- Ca2Ga3Al [P3m1]: r2SCAN meta-GGA shear modulus 48 GPa, Young's modulus 112 GPa
- hexagonal PF5 [P63/mmc]: r2SCAN+D4 formation energy -2.81 eV per atom
- cubic YPd3Be [Pm-3m]: r2SCAN meta-GGA density 8.51 g/cm³, cohesive energy 4.73 eV/atom, states at Fermi level 0.646 per eV per atom
- trigonal Ba2Be2O(BO3)2 [P312]: HSE06 hybrid DFT computed least direct gap 5.82 eV
- SnBrCl [Pmc21]: r2SCAN+rVV10 volume 28.6 Å³ per atom
- monoclinic Sr2CaBr6 [P21/c]: r2SCAN+rVV10 density 4.02 g/cm³, energy above competing phases 15 meV/atom, cohesive energy 4.02 eV/atom
- ZrNb3 [Cmme]: r2SCAN meta-GGA net magnetic moment 0.00 μB per atom
- hexagonal YTaN2 [P63/mmc], compare: mixture: PBEsol against the same mixture energy in PBEsol above the mixture of its competing phases -32 meV per atom